RPBE//rev-vdW-DF2 run on the reaction RuH2(PF3)4* → RuH2(PF3)3* + PF3* on Ru(0001) precovered with 5.7 CO per nm², 1.59 nm² cell (remark: it may split as it lands; further bonds break past the saddle; the reactant is unbound in this method, so this means little; the top lies below the separated reactants or products) finished: energy barrier for the surface reaction from the adsorbed initial state = -0.02 eV